a Sr4Sn2Bi5(1 0 0) slab in P2/m (16.0 Å film) was studied in DFT-HSE06 (remark: doubtful: it includes the strain energy of another functional's geometry), where its surface energy σ equals 0.53 J/m2.
Nb5W3 in Cmmm was studied in DFT-r2SCAN, where its Debye temperature from elastic constants equals 252.6 K.
The (110) surface of Pb2CdSnTe4 in P4mm (15.8 Å film) was studied in DFT (LDA), where its density of electronic states g(E) within roughly 0.2 eV on either side of the Fermi level equals 0.103 states/eV per atom.
NaBa3Ta2O9 in P-3m1 was studied in v2-sregTM, where its density of electronic states g(E) within roughly 0.4 eV on either side of the Fermi level equals 0.642 states/eV per atom.
Substitutional vanadium on the strontium site in tetragonal SrTiO3 in I4/mcm (1 in 8) was studied in r2SCAN+rVV10 (remark: doubtful: differences from other cells or methods may come from unequal k-meshes, smearings or other settings), where its largest on-site spin moment equals 2.428 μB.
Within vdW-DF3-opt1, a BaMgAu(1 0 0) slab in P4/nmm (13.4 Å film) (remark: doubtful: it includes the strain energy of another functional's geometry) is found to have a surface energy σ of 0.73 J/m2.
TiZr2TaSe8 in C2/m was studied in rev-vdW-DF2, where its ΔH_f equals -1.15 eV/atom.
an InGaO2(10-10) slab in R-3m (4.3 Å film) was studied in r2SCAN+D4 (remark: doubtful), where its vacuum work function equals 4.94 eV.
Within rev-vdW-DF2, a neutral vacant titanium site (Va_Ti) (site 1 of 2) in HfTi4C5 in C2/m (30-atom cell) is found to have a density of electronic states g(E) within roughly 0.4 eV on either side of the Fermi level of 0.278 states/eV per atom.
Within HSE12+SOC, a ZrTiAg(1 0 0) slab in I4mm (9.3 Å film) is found to have a calculated band gap E_g of 0.00 eV.
Within DFT-r2SCAN, a LaZnSi(1 1 0) slab in I4_1md (6.0 Å film) is found to have a ⟨d_NN⟩ of 2.597 Å, a height difference between the highest and lowest nuclei in the film of 4.406 Å and a shortest nearest-neighbor distance of 2.324 Å.
Within DFT-PBEsol, a neutral interstitial hydrogen atom (H_i) in RbMnVBr6 in P312 (27-atom cell, from the pure elements) is found to have a ΔE_f of 0.96 eV.
A neutral vacant palladium site (Va_Pd) (site 2 of 4) in Sr2Pd3AsP2 in Immm (32-atom cell, from the pure elements) was studied in PET-MAD-S 1.6 (machine-learned potential), where its ΔE_f equals 1.16 eV.
Within DFT-PBEsol, Zn3As2O8 in P-1 is found to have a mean clamped-ion dielectric constant of 3.773 and a directionally averaged long-wavelength refractive index of 1.942.
Neutral interstitial tellurium (Te_i) in Li2YBiTe4 in P2/m (32-atom cell, from the pure elements) was studied in DFT-PBEsol, where its ΔE_f equals 1.79 eV.
a tetragonal perovskite CsSrCl3(1 0 0) slab (15.5 Å film) was studied in PBEsol+D4+SOC, where its ionization potential equals 6.81 eV.
Substitutional calcium on the iridium site (Ca_Ir) in MoIr3 in P6_3/mmc (1 in 18) was studied in vdW-DF3-opt1, where its density of electronic states g(E) within roughly 0.4 eV on either side of the Fermi level equals 0.711 states/eV per atom.
Within DFT (LDA), a neutral Te-on-Zn antisite (site 2 of 3) in Mg3Zn3S2Te4 in Cm (36-atom cell) is found to have a calculated maximum gap around the Fermi energy of 0.785 eV and a calculated HOMO-LUMO gap of 0.785 eV.
a BaCu2Si(1 0 0) slab in Pmmn (12.5 Å film) was studied in HSEsol+SOC (remark: doubtful), where its density of electronic states g(E) within roughly 0.2 eV on either side of the Fermi level equals 0.199 states/eV per atom.
KNaLi4Ag2I8 in Cm was studied in DFT-r2SCAN, where its effective mass of electrons equals 0.37 m_0.
Within rev-vdW-DF2, Cr3Mn4 in I4/mmm (remark: doubtful: it includes the strain energy of another functional's geometry) is found to have a ΔH_f of 0.03 eV/atom.
Within SCAN, InAlPSb in Cc (remark: doubtful) is found to have an effective mass of electrons of 0.09 m_0.
Within HSEsol, an Al4PAsSb2(0 1 0) slab in Cm (4.1 Å film) is found to have a CBM depth below vacuum of 3.58 eV.
a CuAsSe(1 0 0) slab in Pnma (17.4 Å film) was studied in DFT-r2SCAN, where its vacuum work function equals 4.45 eV.